{"compound": "PdCrO4", "space_group": "Cmmm", "system": "spins 120° spiral", "method": "DFT (PBEsol)", "length of lattice vector a [Å]": 6.256, "b [Å]": 6.325, "unit-cell parameter c [Å]": 2.996, "density ρ [g/cm^3]": 6.232, "mean nearest-neighbor separation [Å]": 1.879}
{"compound": "NbV2S2Se4", "space_group": "P3m1", "system": "no spin", "method": "rev-vdW-DF2", "length of lattice vector a [Å]": 3.311, "unit-cell parameter c [Å]": 19.03, "density ρ [g/cm^3]": 5.281, "mean nearest-neighbor separation [Å]": 2.482}
{"compound": "B2 CoGa", "system": "+1.5% biaxial strain in the (111) plane", "observed": "unstrained CoGa (CsCl type, Pm-3m): a = 2.88 Å", "method": "DFT (r2SCAN)", "length of lattice vector a [Å]": 2.864, "density ρ [g/cm^3]": 9.098, "mean nearest-neighbor separation [Å]": 2.440, "shortest Ga–neighbor distance in the first coordination shell [Å]": 2.440, "maximum first-shell Ga–neighbour separation r_max [Å]": 2.493, "out-of-plane strain normal to (111) [%]": -0.922}
{"compound": "LiLuS2", "space_group": "R-3m", "system": "-1.5% biaxial strain in the (0001) plane", "observed": "unstrained LiLuS2 (α-NaFeO2 type, R-3m): a = 3.813, c = 18.41 Å (X-ray diffraction)", "method": "hybrid DFT (HSE06)", "length of lattice vector a [Å]": 3.769, "unit-cell parameter c [Å]": 18.56, "density ρ [g/cm^3]": 5.369, "mean nearest-neighbor separation [Å]": 2.667, "shortest Lu–neighbor distance in the first coordination shell [Å]": 2.665, "maximum first-shell Lu–neighbour separation r_max [Å]": 2.665}
{"compound": "wurtzite zinc selenide", "system": "-0.75% uniaxial strain along [1-100]", "observed": "unstrained ZnSe (wurtzite, P63mc): a = 3.98, c = 6.53 Å, density 5.26 g/cm³ (300 K)", "method": "hybrid DFT (HSE06)", "length of lattice vector a [Å]": 4.007, "unit-cell parameter c [Å]": 6.613, "density ρ [g/cm^3]": 5.187, "mean nearest-neighbor separation [Å]": 2.462, "shortest Zn–neighbor distance in the first coordination shell [Å]": 2.462, "maximum first-shell Zn–neighbour separation r_max [Å]": 2.472}
{"compound": "In4Bi3Sb", "space_group": "I4mm", "method": "DFT (PBEsol)", "length of lattice vector a [Å]": 6.878, "unit-cell parameter c [Å]": 9.759, "density ρ [g/cm^3]": 8.691, "mean nearest-neighbor separation [Å]": 3.063}
{"compound": "Sr2AgHgBi2", "space_group": "P3m1", "system": "+1.5% biaxial strain in the (0001) plane", "method": "DFT (r2SCAN)", "length of lattice vector a [Å]": 4.991, "unit-cell parameter c [Å]": 17.91, "density ρ [g/cm^3]": 7.750, "mean nearest-neighbor separation [Å]": 3.129, "shortest Ag–neighbor distance in the first coordination shell [Å]": 2.887, "maximum first-shell Ag–neighbour separation r_max [Å]": 2.888}
{"compound": "HfFeBC", "space_group": "P4/nmm", "system": "+4.5% biaxial strain in the (001) plane", "method": "DFT (PBEsol)", "remark": "not the ground state", "length of lattice vector a [Å]": 3.437, "unit-cell parameter c [Å]": 7.421, "density ρ [g/cm^3]": 9.741, "mean nearest-neighbor separation [Å]": 1.829, "shortest Hf–neighbor distance in the first coordination shell [Å]": 2.149, "maximum first-shell Hf–neighbour separation r_max [Å]": 2.438}
{"compound": "YPd5Se", "space_group": "P4/mmm", "method": "DFT (r2SCAN)", "length of lattice vector a [Å]": 4.124, "unit-cell parameter c [Å]": 7.138, "density ρ [g/cm^3]": 9.575, "mean nearest-neighbor separation [Å]": 2.663, "shortest Pd–neighbor distance in the first coordination shell [Å]": 2.568, "maximum first-shell Pd–neighbour separation r_max [Å]": 2.916}
{"compound": "TiIr", "space_group": "Pm-3m", "method": "DFT (r2SCAN)", "length of lattice vector a [Å]": 3.107, "density ρ [g/cm^3]": 13.29, "mean nearest-neighbor separation [Å]": 2.691, "shortest Ir–neighbor distance in the first coordination shell [Å]": 2.691, "maximum first-shell Ir–neighbour separation r_max [Å]": 2.691}
{"compound": "B20 chromium monogermanide", "space_group": "P2_13", "system": "spins tetrahedral", "observed": "CrGe (FeSi type (B20), P213): a = 4.8 Å", "method": "DFT (PBEsol)", "length of lattice vector a [Å]": 4.691, "density ρ [g/cm^3]": 8.021, "mean nearest-neighbor separation [Å]": 2.366}
{"compound": "AgPd5Cd2", "space_group": "I4/mmm", "method": "DFT (r2SCAN)", "length of lattice vector a [Å]": 5.889, "density ρ [g/cm^3]": 11.03, "mean nearest-neighbor separation [Å]": 2.804}